First-principles data

Ga2MgPd3 (P-3m1) was studied in r2SCAN meta-GGA, where its D_calc equals 9.02 g/cm³, its ΔE vs. competing phases equals 14 meV per atom, its cohesive energy (E_coh) equals 3.96 eV/atom and its N(EF) equals 0.34 per eV per atom. Cu-site Ni (Ni_Cu) in CuLaOS (P4/nmm) was studied in the study of a defect (r²SCAN, against HSE06's band edges), where its defect formation energy at mid-gap under the most favorable growth conditions equals 0.69 eV.